Simulation summary

## fluorite calcium fluoride, Mg(i) defect
DD-RSH-CAM results
Mg–F nearest-neighbour bond length for charge +2: 2.10 Å

## alpha-aluminum trifluoride, Mg(Al) defect
HSE06 results
Mg–F nearest-neighbour bond length for charge +1: 1.79 Å
displacement of Mg from the lattice site in charge state +1: 0.50 Å
Mg–F nearest-neighbour bond length for charge 0: 1.84 Å
displacement of Mg from the lattice site in charge state 0: 0.27 Å
Mg–F nearest-neighbour bond length for charge -1: 1.93 Å
displacement of Mg from the lattice site in charge state -1: 0.00 Å